Simulation summary

| formula | symmetry | theory | result |
|---|---|---|---|
| ZrIr2Pd | P4/mmm | r²SCAN | unscreened plasma energy of the conduction electrons 5.60 eV; minimum unscreened plasma energy over polarizations 5.03 eV; lowest volume plasmon energy E$_{p}$ 13.27 eV; total solar absorptance of an opaque surface 41 %; light transmittance τ$_{v}$ of a 10 nm layer 18 %; width of the hyperbolic region 0.00 eV |
| SrAg$_{3}$Ga$_{2}$ | C2/m | r²SCAN | unscreened plasma energy of the conduction electrons 4.51 eV; minimum unscreened plasma energy over polarizations 3.87 eV; lowest volume plasmon energy E$_{p}$ 8.48 eV; plasmonic FOM (−Re ε/Im ε) at 633 nm 1.4; total solar absorptance of an opaque surface 27 %; light transmittance τ$_{v}$ of a 10 nm layer 39 % |
| Er$_{10}$Ru$_{10}$C$_{19}$ | Cm | r²SCAN | unscreened plasma energy of the conduction electrons 1.81 eV; minimum unscreened plasma energy over polarizations 0.51 eV; lowest volume plasmon energy E$_{p}$ 17.56 eV; total solar absorptance of an opaque surface 55 %; light transmittance τ$_{v}$ of a 10 nm layer 30 %; width of the hyperbolic region 0.00 eV |
| Zr$_{3}$InN | R-3c | r²SCAN | unscreened plasma energy of the conduction electrons 1.86 eV; minimum unscreened plasma energy over polarizations 1.79 eV; lowest volume plasmon energy E$_{p}$ 16.41 eV; total solar absorptance of an opaque surface 46 %; light transmittance τ$_{v}$ of a 10 nm layer 21 %; width of the hyperbolic region 0.00 eV |
| BaPd$_{2}$Si | Cmcm | r²SCAN | unscreened plasma energy of the conduction electrons 4.01 eV; minimum unscreened plasma energy over polarizations 1.32 eV; lowest volume plasmon energy E$_{p}$ 10.26 eV; total solar absorptance of an opaque surface 48 %; light transmittance τ$_{v}$ of a 10 nm layer 39 %; width of the hyperbolic region 0.46 eV |
| SrMg2Pt3 | P6/mmm | r²SCAN | unscreened plasma energy of the conduction electrons 5.39 eV; minimum unscreened plasma energy over polarizations 4.37 eV; lowest volume plasmon energy E$_{p}$ 2.26 eV; extent of the optically clear region above the plasmon energy 0.00 eV; plasmonic FOM (−Re ε/Im ε) at 633 nm 0.59; total solar absorptance of an opaque surface 34 % |
| CaLaCuSn | F-43m | r²SCAN | unscreened plasma energy of the conduction electrons 2.80 eV; lowest volume plasmon energy E$_{p}$ 11.62 eV; total solar absorptance of an opaque surface 47 %; light transmittance τ$_{v}$ of a 10 nm layer 21 %; average interband ε₂ between 800 and 2500 nm 21 |
| EuRh$_{3}$C | Pm-3m | r²SCAN | unscreened plasma energy of the conduction electrons 3.02 eV; lowest volume plasmon energy E$_{p}$ 12.03 eV; total solar absorptance of an opaque surface 47 %; light transmittance τ$_{v}$ of a 10 nm layer 18 %; average interband ε₂ between 800 and 2500 nm 20 |
| La$_{2}$Au$_{3}$Al$_{4}$Sn | P-4m2 | r²SCAN | unscreened plasma energy of the conduction electrons 4.38 eV; minimum unscreened plasma energy over polarizations 2.74 eV; lowest volume plasmon energy E$_{p}$ 12.69 eV; total solar absorptance of an opaque surface 42 %; light transmittance τ$_{v}$ of a 10 nm layer 23 %; width of the hyperbolic region 0.00 eV |
| AgAu$_{4}$Zn$_{3}$ | I4/mmm | r²SCAN | unscreened plasma energy of the conduction electrons 7.96 eV; minimum unscreened plasma energy over polarizations 6.86 eV; plasmonic FOM (−Re ε/Im ε) at 633 nm 1.8; total solar absorptance of an opaque surface 17 %; light transmittance τ$_{v}$ of a 10 nm layer 34 %; width of the hyperbolic region 0.00 eV |
| Pd$_{5}$In$_{6}$ | Immm | r²SCAN | unscreened plasma energy of the conduction electrons 5.54 eV; minimum unscreened plasma energy over polarizations 4.79 eV; lowest volume plasmon energy E$_{p}$ 11.86 eV; plasmonic FOM (−Re ε/Im ε) at 633 nm 0.51; total solar absorptance of an opaque surface 31 %; light transmittance τ$_{v}$ of a 10 nm layer 37 % |
| ScMg5In6 | Immm | r²SCAN | unscreened plasma energy of the conduction electrons 6.01 eV; minimum unscreened plasma energy over polarizations 5.74 eV; lowest volume plasmon energy E$_{p}$ 11.84 eV; plasmonic FOM (−Re ε/Im ε) at 633 nm 0.74; total solar absorptance of an opaque surface 25 %; light transmittance τ$_{v}$ of a 10 nm layer 16 % |
| Ba2CuZn3 | Fmmm | r²SCAN | unscreened plasma energy of the conduction electrons 4.23 eV; minimum unscreened plasma energy over polarizations 3.88 eV; lowest volume plasmon energy E$_{p}$ 7.59 eV; plasmonic FOM (−Re ε/Im ε) at 633 nm 1.3; total solar absorptance of an opaque surface 30 %; light transmittance τ$_{v}$ of a 10 nm layer 46 % |
| ordered Ag$_{3}$In$_{0.8}$Al$_{0.2}$ | P4/mmm | r²SCAN | unscreened plasma energy of the conduction electrons 7.95 eV; minimum unscreened plasma energy over polarizations 7.73 eV; plasmonic FOM (−Re ε/Im ε) at 633 nm 2.5; total solar absorptance of an opaque surface 16 %; light transmittance τ$_{v}$ of a 10 nm layer 36 %; width of the hyperbolic region 0.00 eV |
| LiBa2Ag3Sb4 | P-4m2 | r2SCAN+rVV10 | unscreened plasma energy of the conduction electrons 4.18 eV; minimum unscreened plasma energy over polarizations 1.50 eV; lowest volume plasmon energy E$_{p}$ 11.41 eV; total solar absorptance of an opaque surface 52 %; light transmittance τ$_{v}$ of a 10 nm layer 41 %; width of the hyperbolic region 0.81 eV |
| Cu4InP10 | R3m | r²SCAN | unscreened plasma energy of the conduction electrons 2.22 eV; minimum unscreened plasma energy over polarizations 2.00 eV; lowest volume plasmon energy E$_{p}$ 17.71 eV; total solar absorptance of an opaque surface 66 %; light transmittance τ$_{v}$ of a 10 nm layer 44 %; width of the hyperbolic region 0.00 eV |
| Pd$_{6}$PtAu$_{5}$ | Immm | r²SCAN | unscreened plasma energy of the conduction electrons 4.60 eV; minimum unscreened plasma energy over polarizations 4.36 eV; plasmonic FOM (−Re ε/Im ε) at 633 nm 0.60; total solar absorptance of an opaque surface 31 %; light transmittance τ$_{v}$ of a 10 nm layer 27 %; width of the hyperbolic region 0.00 eV |
| VMoNi | P4/nmm | r²SCAN | unscreened plasma energy of the conduction electrons 4.44 eV; minimum unscreened plasma energy over polarizations 4.21 eV; lowest volume plasmon energy E$_{p}$ 12.47 eV; total solar absorptance of an opaque surface 35 %; light transmittance τ$_{v}$ of a 10 nm layer 10 %; width of the hyperbolic region 0.00 eV |
| NaRe2O2Cl6 | Immm | r2SCAN+rVV10 | unscreened plasma energy of the conduction electrons 3.45 eV; minimum unscreened plasma energy over polarizations 0.10 eV; lowest volume plasmon energy E$_{p}$ 2.38 eV; interband absorption onset energy 2.48 eV; extent of the optically clear region above the plasmon energy 0.10 eV; total solar absorptance of an opaque surface 60 % |
| Ba$_{5}$MgAg$_{4}$ | P4/mmm | r²SCAN | unscreened plasma energy of the conduction electrons 3.84 eV; lowest volume plasmon energy E$_{p}$ 6.68 eV; total solar absorptance of an opaque surface 48 %; light transmittance τ$_{v}$ of a 10 nm layer 40 %; width of the hyperbolic region 0.00 eV; average interband ε₂ between 800 and 2500 nm 8.5 |
| Sr$_{2}$RhCu | R3m | r2SCAN+rVV10 | unscreened plasma energy of the conduction electrons 2.45 eV; minimum unscreened plasma energy over polarizations 2.25 eV; lowest volume plasmon energy E$_{p}$ 8.69 eV; plasmonic FOM (−Re ε/Im ε) at 633 nm 0.01; total solar absorptance of an opaque surface 48 %; light transmittance τ$_{v}$ of a 10 nm layer 37 % |
| Sr$_{6}$Au$_{5}$Sb | Immm | r²SCAN | unscreened plasma energy of the conduction electrons 3.33 eV; minimum unscreened plasma energy over polarizations 2.78 eV; lowest volume plasmon energy E$_{p}$ 9.58 eV; plasmonic FOM (−Re ε/Im ε) at 633 nm 0.21; total solar absorptance of an opaque surface 47 %; light transmittance τ$_{v}$ of a 10 nm layer 43 % |
| La$_{3}$AuZn$_{2}$ | P4/mmm | r²SCAN | unscreened plasma energy of the conduction electrons 4.11 eV; minimum unscreened plasma energy over polarizations 3.53 eV; lowest volume plasmon energy E$_{p}$ 11.73 eV; plasmonic FOM (−Re ε/Im ε) at 633 nm 0.32; total solar absorptance of an opaque surface 37 %; light transmittance τ$_{v}$ of a 10 nm layer 24 % |
| Zn$_{3}$Al$_{12}$Ge | P4/mmm | r²SCAN | unscreened plasma energy of the conduction electrons 10.19 eV; minimum unscreened plasma energy over polarizations 9.92 eV; lowest volume plasmon energy E$_{p}$ 15.91 eV; plasmonic FOM (−Re ε/Im ε) at 633 nm 1.4; total solar absorptance of an opaque surface 10 %; light transmittance τ$_{v}$ of a 10 nm layer 7 % |